Task: estimate the r2SCAN molecular dynamics result for the recoil ejection of Cl from the surface of Cl-passivated 2×1 Si(100) surface with each dimer atom capped by a single Cl (kick 50° from the outward normal at a random open azimuth to the Cl atom, which has 1 Cl-Si bond to the surface and is outermost, 1.18 nm² cell at 0 K, one trajectory after a recoil of 5.899 eV).
Answer: force pulling the Cl back (at 193.04 fs) 0.05 eV/Å